Calculated properties

According to r2SCAN+rVV10, a surface Al atom (bonded to 6 Ni and 4 Al, and to O of the adsorbate; 0.1 Å above the adsorbate-free surface's top heavy atom; one of 2 alike) beside intact adsorbed W(CO)6 on clean NiAl(110) (coverage 1.08 × 10¹⁴ cm⁻²) (remark: at best metastable, as a reacted form is lower) has a d<sub>min</sub>(Al–Ni) of 2.41 Å, a longest Al–Ni bond length of 2.61 Å, a lower end of the Al–Al bond-length range of 2.80 Å, a d<sub>max</sub>(Al–Al) of 3.02 Å and an interatomic distance of the Al-O bond (substrate to adsorbate) of 1.96 Å.